DFT results

At the DFT-PBEsol level, C4 Ta1 V2 W1 (P2/m) shows a bulk modulus B0 of 340 GPa. At the PET-OMAD-S (machine-learned potential) level, ilmenite-type calcium stannate shows a min. optical phonon freq. at Γ (imag. as negative) of 149.7 cm⁻¹, a mean phonon thermal conductivity κph at a temperature of 300 K of 10.52 W/(m K), a phonon thermal conductivity κph in the plane normal to c at 300 K of 11.43 W/(m K), a lattice contribution to the c-axis thermal conductivity at 300 K of 8.690 W/(m K) and an orientation-averaged phonon thermal conductivity at 300 K for isotopically pure material of 10.68 W/(m K). As measured, CaSnO3 (Pnma) has a thermal conductivity of 0.03 W/(cm K) (337.4 K, specimen density 5.08 g/cm3, 0.57% water absorption, second run) and a thermal conductivity of 0.0333 W/(cm K) (ceramic, 338.6 K, sample density 5.08 g/cm3, water absorption 0.57%, longitudinal heat flow). According to DFT (LDA), Sr2SiO4 (I4/mmm) has a hole effective mass mh* harmonically averaged over directions of 1.147 m_e. At the DFT-PBEsol level, Ru5Cu (P-62m) shows a basal-plane resistivity scaling figure of merit (ρ0λ) of 10.56 10⁻¹⁶ Ω m², a (ρλ)_c of 8.430 10⁻¹⁶ Ω m², a Poisson's ratio (Hill) of 0.301, a longitudinal acoustic velocity (polycrystalline average) of 6.491 km/s, a shear sound speed (polycrystalline) of 3.465 km/s and a Debye temperature from elastic wave velocities of 489.5 K. At the HISS level, TaO (tantalum monoxide) (R-3m) (16 GPa) (remark: without LO-TO splitting) shows a highest-frequency Γ mode without LO–TO splitting of 479 cm⁻¹. According to DFT-HSE06, ZrGe (zirconium monogermanide) (Cmcm) (remark: doubtful: it includes the strain energy of another functional's geometry) has a formation enthalpy of -0.90 eV/atom. At the DD-r²SCANH level, Cl6 Pb1 Rb1 Sb1 (P312) shows a computed band-gap energy of 5.15 eV. At the r²SCAN+SOC level, Hg5 Ir2 (C2/m) shows a formation enthalpy of 0.22 eV/atom. At the DFT-PBEsol level, rhombohedral barium bismuthate (R-3) ((11-20) biaxial strain, ε∥ = +2.25%, ε⊥ = 0) (remark: doubtful: the cells may differ in a second way, such as a distortion that only some of them made, so their differences needn't come from the stated change) shows a ΔE vs. the undeformed cell of 10.38 meV per atom. At the DFT (LDA) level, Al3 P2 Sb1 (P3m1) (-1.6% uniaxial strain parallel to [11-20]) (remark: doubtful: the gap is so narrow that the bands may be crossed or inverted) shows a computed minimum vertical band gap of 0.571 eV. At the DFT-HSE06 level, HfZrO4 (P-4m2) shows a computed band-gap energy of 5.97 eV. At the DFT-HSE06 level, LaAuCdSb2 (P3m1) shows a bulk modulus B0 of 55 GPa.